Calculated properties

At the DFT (r2SCAN) level, zirconium nitride (space group No. 225) ((111)[-1-12] shear loading, all other σ_ij = 0) shows an interatomic distance of the most elongated Zr-N neighbor pair at 17.5% applied shear strain of 2.475 Å.